Task: estimate the r2SCAN result for an In atom (neighbours O at 2.09, 2.11, 2.18, 2.20 and 2.31 Å; nearest metal Ga at 2.86 Å; 2.78 Å from the defect) at an O vacancy (charge +1; the missing O was bonded to 2 In, 1 Ga and 1 Zn; nearest metals In at 1.9 Å, Zn at 2.3 Å, In at 2.8 Å, Ga at 3.3 Å and Ga at 3.4 Å) in non-crystalline InGaZnO4 formed by cooling at 270 kelvin per picosecond (remark: not checked against measurements; a learned potential made the glass; it may ionize in a larger cell; this method's Ga and In couplings were 30 to 70% too small in two measured radicals; the isotropic part lacks core polarization; this form is never the stable one in HSE06).
Answer: isotropic hyperfine interaction with the indium-115 nucleus 145 MHz, ¹¹⁵In A-tensor principal value (smallest by absolute value) 144 MHz, principal value of A(¹¹⁵In) with the second-largest magnitude 144 MHz and largest-magnitude principal value of the ¹¹⁵In hyperfine tensor 147 MHz